DFT results

ZrSnSe₄ (C2/m), 2D sheet, 4L / PBE+D3(BJ) / mean distance to the nearest neighbour: 2.701 Å / height between the outermost atoms: 21.25 Å / mean spacing of the layers: 6.014 Å
BiSbS3 (C2/m), sheet, 1 layer / PBE+D3(BJ) / mean distance to the nearest neighbour: 2.711 Å / height between the outermost atoms: 6.601 Å / lattice constant a: 3.935 Å / lattice constant b: 6.830 Å